r2SCAN+rVV10 gives P63/mmc Ti(10-10) on P4/mmm Ca3BN3(110) (remark: this method failed a lab check: work of separation) a work of separation of 2.20 J/m².
r2SCAN gives the lanthanum lead germanide La8Pb5Ge (space group I-4) a density of 7.73 g/cm³, an energy above competing phases of 11 meV/atom, a cohesive energy of 4.39 eV/atom and a states at Fermi level of 0.05 per eV per atom.